DFT results

tetragonal CsYb2Br5 in I4/mcm, gap: own, wavelength: 589, thickness: 500 by r2SCAN+rVV10 → 589 nm birefringence 0.069